Calculated properties

[DFT (PBEsol)] SnCdO3 (#167): speed of sound (longitudinal, polycrystalline) = 5.922 km/s, S-wave velocity of the polycrystalline material = 3.043 km/s, Θ_D (elastic) = 439.3 K; vs lab value: SnCdO3 (perovskite structure, Pnma): longitudinal speed of sound = 6.33 km/s (polycrystal), transverse speed of sound = 3.38 km/s (polycrystal)
[N12] Ag2SrSe2 (#164) (remark: without LO-TO splitting): ω_max(Γ) = 163 cm-1